DFT results

cubic HfN (hafnium mononitride) [Fm-3m, No. 225], free-standing (110) nanofilm (thickness 0.48 nm), thickness of 3 atomic planes / PBEsol on rescaled r2SCAN geometries / maximum atomic magnetic moment: 0.24 μ_B / lowest signed atom-resolved magnetic moment (positive along the largest moment): -0.01 μ_B / net total of the atom-resolved magnetic moments (6-atom cell): 0.47 μ_B
cubic Nb3Al (triniobium aluminide) [Pm-3n, No. 223], freestanding 0.92-nm-diameter nanowire oriented along the [110] direction, Al7Nb21 per period, 28 atoms in total / r2SCAN meta-GGA (remark: magnetic here, unlike the bulk, perhaps spuriously; functionals differ widely on its moments) / maximum atomic magnetic moment: 0.29 μ_B / lowest signed atom-resolved magnetic moment (positive along the largest moment): -0.20 μ_B / net total of the atom-resolved magnetic moments (28-atom cell): 0.76 μ_B